Computed values

1,3-cyclohexadiene overlayer on ruthenium(0001), 1.59 nm² cell, chd: 1,3-cyclohexadiene by rev-vdW-DF2 (remark: not checked against measurements; at best metastable in rev-vdW-DF2; a forced packing, past saturation) → coverage-averaged adsorption energy at 5.0/nm², per adsorbate, negative when stable -0.45 eV
adlayer of C$_6$H$_6$ on the Al termination of Al$_3$Ti(110), surface cell area 1.87 nm² by RPBE//rev-vdW-DF2 (remark: not checked against measurements; a forced packing, past saturation) → coverage-averaged adsorption energy at 3.2/nm², per adsorbate, negative when stable 1.23 eV
an adlayer of CO on Si-terminated tetragonal MoSi2(112), 1.24 nm² cell by r2SCAN+rVV10//rev-vdW-DF2 (remark: not checked against measurements; the surface itself rearranges; at best metastable in rev-vdW-DF2) → coverage-averaged adsorption energy at 11.3/nm², per adsorbate, negative when stable -0.62 eV, coverage-averaged adsorption energy at 14.5/nm², per adsorbate, negative when stable -0.42 eV
an adlayer of PF3 on Si-terminated NiSi2(111), 1.15 nm² cell by optB88-vdW//rev-vdW-DF2 (remark: not checked against measurements) → coverage-averaged adsorption energy at 1.7/nm², per adsorbate, negative when stable -0.08 eV, coverage-averaged adsorption energy at 2.6/nm², per adsorbate, negative when stable -0.12 eV
an adlayer of AlF on Mo(111), 1.2 nm² cell by optB88-vdW//rev-vdW-DF2 (remark: not checked against measurements) → coverage-averaged adsorption energy at 0.8/nm², per adsorbate, negative when stable -2.97 eV, coverage-averaged adsorption energy at 3.3/nm², per adsorbate, negative when stable -3.03 eV, coverage-averaged adsorption energy at 5.8/nm², per adsorbate, negative when stable -2.97 eV, coverage-averaged adsorption energy at 7.5/nm², per adsorbate, negative when stable -2.95 eV, coverage-averaged adsorption energy at 9.2/nm², per adsorbate, negative when stable -2.88 eV, coverage-averaged adsorption energy at 11.6/nm², per adsorbate, negative when stable -2.83 eV
NH$_3$ on Ir(111), surface cell area 1.03 nm² by rev-vdW-DF2 (remark: at best metastable in rev-vdW-DF2) → coverage-averaged adsorption energy at 6.8/nm², per adsorbate, negative when stable -0.68 eV
adsorbed 1,5-COD layer on Rh(211), 1.07 nm² cell, cod: 1,5-cyclooctadiene by r2SCAN+rVV10//rev-vdW-DF2 (remark: not checked against measurements; the slab's lower magnetic state isn't used) → coverage-averaged adsorption energy at 0.9/nm², per adsorbate, negative when stable -3.17 eV, coverage-averaged adsorption energy at 1.9/nm², per adsorbate, negative when stable -2.96 eV, coverage-averaged adsorption energy at 2.8/nm², per adsorbate, negative when stable -2.44 eV
an adlayer of CO on N-terminated ε-TaN(10-11), 1.12 nm² cell by optB88-vdW//rev-vdW-DF2 (remark: not checked against measurements) → coverage-averaged adsorption energy at 14.3/nm², per adsorbate, negative when stable -0.89 eV
NH$_3$ adsorbed on Si/Ti-terminated Ti$_5$Si$_3$(0001), surface cell area 1.44 nm² by r2SCAN+rVV10//rev-vdW-DF2 (remark: not checked against measurements; run without spin, with rev-vdW-DF2's change with spin added) → coverage-averaged adsorption energy at 6.3/nm², per adsorbate, negative when stable -0.96 eV
NO adsorbed on Si-terminated tetragonal WSi$_2$(112), surface cell area 1.24 nm² by optB88-vdW//rev-vdW-DF2 (remark: not checked against measurements; the surface itself rearranges; lies above a mixture of thinner and denser layers in rev-vdW-DF2) → coverage-averaged adsorption energy at 8.0/nm², per adsorbate, negative when stable -2.46 eV
an adlayer of CO on Al/Ni-terminated NiAl(110), 0.94 nm² cell by RPBE//rev-vdW-DF2 (remark: not checked against measurements) → coverage-averaged adsorption energy at 12.8/nm², per adsorbate, negative when stable -0.38 eV
AlF adsorbed on Al/Co-terminated CoAl(110), surface cell area 0.91 nm² by rev-vdW-DF2 (remark: not checked against measurements; the surface itself rearranges) → coverage-averaged adsorption energy at 15.4/nm², per adsorbate, negative when stable -1.95 eV
adlayer of tmeda on Ni/Si-terminated NiSi(111), 1.16 nm² cell, tmeda: tetramethylethylenediamine by r2SCAN+rVV10//rev-vdW-DF2 (remark: not checked against measurements) → coverage-averaged adsorption energy at 0.9/nm², per adsorbate, negative when stable -1.98 eV, coverage-averaged adsorption energy at 1.7/nm², per adsorbate, negative when stable -1.58 eV, coverage-averaged adsorption energy at 2.6/nm², per adsorbate, negative when stable -1.47 eV
an adlayer of C6H6 on Si-terminated C54-TiSi2(111), 1.82 nm² cell by rev-vdW-DF2 (remark: not checked against measurements) → coverage-averaged adsorption energy at 0.6/nm², per adsorbate, negative when stable -0.48 eV, coverage-averaged adsorption energy at 1.1/nm², per adsorbate, negative when stable -0.48 eV, coverage-averaged adsorption energy at 1.7/nm², per adsorbate, negative when stable -0.48 eV, coverage-averaged adsorption energy at 2.2/nm², per adsorbate, negative when stable -0.50 eV, coverage-averaged adsorption energy at 3.3/nm², per adsorbate, negative when stable -0.28 eV
CH$_3$ on Pt(111), surface cell area 1.29 nm² by rev-vdW-DF2 (remark: at best metastable in rev-vdW-DF2; a forced packing, past saturation) → coverage-averaged adsorption energy at 11.7/nm², per adsorbate, negative when stable -1.46 eV